* Pt2Ni3Si4 (P3m1): HSE06 (remark: doubtful: it relaxed to a cell whose proportions differ from the given one's by over 8%) computed band gap 0.00 eV